First-principles data

| Compound | Symmetry | System | Method | Remark | Result |
|---|---|---|---|---|---|
| gas-phase oxidative-addition intermediate (reactants Mo(CO)5 + SiH4, product MoH(SiH3)(CO)5) | - | singlet, both breaking and forming bonds present | ωB97X-D3(BJ) | - | S − ΣS(free reactants) at 298 K, 1 bar -131.6 J/(mol K); Hirshfeld group charge Q of the atoms originating from the first reactant 0.01 e |
| bare amorphous InGaZnO4 | - | N atom (bonded to 3 H, and to Zn of the surface; donating an H bond to O) of intact adsorbed NH3, coverage 0.86 per nm² | PBEsol ΔSCF on r2SCAN+rVV10 geometries | its lab check passed, but had no case like this; one small patch, and a learned potential made the glass | EB(N 1s) (adsorbate-free surface E_vac = 0, calibrated to one experimental line) 406.52 eV |
| tetragonal AlTi | P4/mmm | V_Al–F complex, nearest neighbors of F: 4 Ti | RPBE on rescaled r2SCAN geometries | not checked against measurements; run without spin, though r2SCAN would give the crystal moments | binding energy of interstitial fluorine to the vacancy excluding ZPE (positive for attraction) 1.95 eV; trapping energy of interstitial fluorine at the vacancy (positive if trapping is favourable, including r2SCAN zero-point energy) 1.95 eV |
| reaction TaI5(g) + SiH2Cl2(g) → Ta(SiHCl2)I4(g) + HI(g) | - | - | r2SCAN-D4//ωB97X-D3(BJ) | not checked against measurements | enthalpy of activation at 298 K (singlet pathway, from separated reactants) 103.9 kJ mol⁻¹ |
| amorphous In-Ga-Zn oxide (In:Ga:Zn = 2:1:1) | - | H atom (neighbours Zn at 1.72 Å (which has 4 O), Zn at 1.81 Å (5 O), In at 2.07 Å (5 O); nearest O at 2.43 and 2.49 Å) at interstitial H (charge -1; as H on metal; nearest metals Zn at 1.7 Å, Zn at 1.8 Å, In at 2.1 Å, In at 3.1 Å and In at 3.3 Å) | LAK on r2SCAN geometries | such values missed their lab check, which had only other elements; a learned potential made the glass; usually not the lowest form at this charge | quadrupolar coupling C_Q(²H) -0.042 MHz; asymmetry parameter of the nuclear quadrupole interaction 0.18 |
| wurtzite-phase Al0.67Sc0.33N in which 4.17% of the anions are replaced by carbon and 4.17% by oxygen | - | fully relaxed, single Al32Sc16C2N44O2 SQS | r2SCAN+rVV10 | - | volume per cation site 23.03 Å3; c/a ratio 1.514; average internal structural parameter u 0.3995 |
| bare RuAl(110) | - | surface Al atom (bonded to 6 Ru and 4 Al, and to Br of the adsorbate; 0.1 Å below the adsorbate-free surface's top heavy atom; one of 2 alike) beside reacted SiBr4 (split into BrSi (on Ru), 2 × Br (on Al and Ru) and Br (on Ru)), coverage 1.00 per nm² | r2SCAN on r2SCAN+rVV10 geometries | other products may be lower | ground-state q_Bader(Al) 1.92 e; final-state partial charge on Al from Bader analysis, including the charge of the core hole 0.54 e; initial-state Al 2p3/2 CLS range over like atoms (max − min) 0.12 eV |
| alpha-quartz SiO2 | P3221 | Au at the Si position, spin magnetic moments of 1 and 0 μB in charge states -2 and -3, respectively, metastable in charge state -2 | HISS | an unsure charge correction; such values missed their lab check | E(q = -2, Req of q = -3) − E(q = -2, Req of q = -2) 1.52 eV; E(q = -3, Req of q = -2) − E(q = -3, Req of q = -3) 1.60 eV |
| free-standing monolayer WS2 (2H) under 2% biaxial compression | - | - | dielectric-dependent range-separated hybrid r2SCAN | such values missed their lab check | energy of the top of the valence band, referenced to the vacuum level -6.36 eV |
| SiCl* → Cl* + Si* on the Si-terminated (111) surface of NiSi2 | - | - | r2SCAN+rVV10//rev-vdW-DF2 | the same calculation in rev-vdW-DF2 missed its lab check; the barrier may be too low, as DFT didn't follow the whole path | forward activation barrier from the adsorbed reactant 0.38 eV |
| non-crystalline Si3N4 with 4.3 surface NH2 and 4.3 surface NH per square nanometer | - | reaction [C7H5O2]* + Ru(EtCp)2 → EtCp* + [C7H5O2]Ru(EtCp) (Ru(EtCp)2 = bis(ethylcyclopentadienyl)ruthenium) at a full inhibitor layer of benzoic acid (bound by PhCOOH + NH2* → C7H5O2* + NH3; 4.3 per nm²), less one molecule per cell,, at a gas pressure of 10 Pa, in a 1.16 nm² simulation cell | transition-state theory on ωB97M-V//r2SCAN+rVV10 | not checked against measurements; from a constrained structure, not a true saddle; its edge-sharing tetrahedra may be unusually reactive; one patch of a glass that a learned potential made; the final products' energy is unknown; the slab has a lower form; with estimated vibrations | base-10 logarithm of the per-site net rate in s⁻¹ at 150 °C, assuming no competing reactions -74.6; base-10 logarithm of the per-site net rate in s⁻¹ at 250 °C, assuming no competing reactions -60.6; base-10 logarithm of the per-site net rate in s⁻¹ at 350 °C, assuming no competing reactions -51.1 |
| amorphous In-Ga-Zn-O (In:Ga:Zn = 5:1:3) | - | O atom (bonded to 1 In, 1 Ga and 1 Zn at 1.88 to 2.11 Å), undefected host, quenched structure no. 3 | HSE06 on r2SCAN geometries | such values missed their lab check; a learned potential made the glass | ¹⁷O quadrupolar coupling constant C_Q 5.90 MHz |
| (2×1)-reconstructed Si(100) surface with each dimer atom capped by one Cl | - | surface Si atom (bonded to 3 Si, and to C of the adsorbate; 1.8 Å below the adsorbate-free surface's top heavy atom) beside reacted 3-hexyne (turned into C6H10Cl (with Cl from the slab, on Si)), adsorbate coverage of 0.85 per nm² | PBEsol ΔSCF on r2SCAN+rVV10 geometries | other products may be lower | EB(Si 2p3/2) (adsorbate-free surface E_vac = 0, calibrated to one experimental line) 105.25 eV; binding energy offset of the silicon 2p3/2 photoemission peak from the substrate's own peak 0.25 eV |
| neutral aqueous hydrolysis of Si(OH)2F–OSiH3 (a cluster mimicking SiO2) at the Si–O bond | - | in neat water with 3 additional explicit waters, associative route | r2SCAN-D4/SMD//B3LYP-D4 | this method missed its lab check | free energy of activation ΔG_act (25 °C, max. rise from reactants or any prior minimum) 48.6 kJ mol⁻¹; log10 of the pseudo-first-order Eyring rate constant per bond in s⁻¹ at 25 °C in pure water 4.3 |
| amorphous HfO2 on amorphous SiO2 | - | O vacancy with added F (charge -1; 1.6 Å into the amorphous HfO2 from the interface; nearest its centre are F at 0.0 Å, Hf at 2.1 Å and Hf at 2.2 Å) in a stack | PBEsol on HSE06 geometries | atoms' shifts narrowly missed their lab check; one small model of the interface; includes a wider rearrangement of the stack; atoms move off their sites | defect-induced O 1s BE shift in the initial-state approximation (one atom, 3.5 Å from the defect center) -0.50 eV; defect-induced Si 2p BE shift in the initial-state approximation (one atom, 3.6 Å from the defect center) -0.83 eV; defect-induced O 1s BE shift in the initial-state approximation (one atom, 3.6 Å from the defect center) -0.37 eV; defect-induced O 1s BE shift in the initial-state approximation (one atom, 3.9 Å from the defect center) -0.38 eV |
| zinc-blende SiGe | F-43m | Pt on Si's site, an ordered alloy, net spin 2 μB at charge 0 and 1 μB at charge -1 | HSE06 hybrid DFT | the same atoms are lower as another defect; the spin is unsure | (0/-1) charge transition level above the VBM 0.66 eV; (0/-1) charge transition level below the CBM 0.43 eV |
| elementary step CH3CH2OH* → CH3CHOH* + H* on F-covered Mo(110) with 10.7 preadsorbed F atoms per nm² | - | A = 1.12 nm² | rev-vdW-DF2 | this method missed its lab check on clean surfaces' barriers; the layer has a lower arrangement that the search missed; the barrier may be too high, as the path starts above the reactants' lowest state; the layer rearranges into a higher form than its reference, and a lower one may exist; any barrier to entering the layer is left out | apparent activation energy relative to the gas-phase reactant -0.02 eV |
| gas-phase dissociative ionization e⁻ + Ta(iPr)Cl4 → TaCl4 + iPr⁺ + 2 e⁻ | - | - | ωB97M-V//ωB97X-D3(BJ) | not checked against measurements | thermochemical onset at 0 K 9.26 eV |
| a-SiC:H with 42 at.% H (modeled as Si40C44H60) | - | reaction Si-C + H2 → Si-H + H-C of one molecule with one Si-C bond, single typical site, bond length 1.88 Å, first shell of target Si: 4 C, of leaving C: 2 H and 2 Si, angles to the bond at C: 107°, 108°, 111° | r2SCAN on r2SCAN+rVV10 geometries | barely checked against measurements; the glass is a bond-switching model; other bonds change too; probably about 0.2 eV too low, to judge by coupled cluster on molecules | reaction barrier measured from the free molecule and the empty glass 2.84 eV; ETS − E(lowest state of the molecule beside the bond) 2.84 eV |
| gaseous GaCl(AsH3) | - | name: (arsine)chlorogallium | ωB97M-V//ωB97X-D3(BJ) | - | E(cation//cation) − E(cation//neutral) -0.78 eV; anion energy change on optimisation from the neutral molecule's geometry -0.13 eV |
| the aqueous cleavage of the Si-O bond of SiF3-OB(OH)3⁻ (a cluster model of borosilicate glass) by OH⁻ | - | 3 further explicit waters, etchant at 1 mol/L, associative path | PBE0-D3(BJ)/SMD//B3LYP-D4 | this method missed its lab check; continuum solvation is poor at so high a charge | free energy of activation ΔG_act (25 °C, max. rise from reactants or any prior minimum) 60.8 kJ mol⁻¹; log10(k_Eyring/s⁻¹) per bond at 25 °C with 1 mol/L etchant 2.1 |
| cubic AlP | F-43m | S_P at the (111) intrinsic stacking fault, in the q = +1 charge state | r2SCAN (VASP) | not checked against measurements; uncertain by about 0.005 eV from the potential step across the fault | dopant segregation energy at the site closest to the fault plane, taken from the side of the polar fault with the lower dopant energy, negative values meaning segregation is favored 0.043 eV; minimum segregation energy over sites near the planar fault, for the side of the polar fault on which the defect has the lower energy, negative if bound to the fault 0.001 eV |
| gas-phase reaction SiCl4 → SiCl3 + Cl | - | - | a collision-limit estimate on PBE0-D3(BJ) with Lindemann falloff | not checked against measurements | upper-limit log10 k (k in s⁻¹) at 300 °C with 100 Pa of N2 as bath gas -23.6 |
| CNH* → NH* + C* on Si-terminated IrSi(011) (b < a < c setting) | - | - | optB88-vdW//rev-vdW-DF2 | the same calculation in rev-vdW-DF2 missed its lab check | forward activation barrier from the adsorbed reactant 2.28 eV |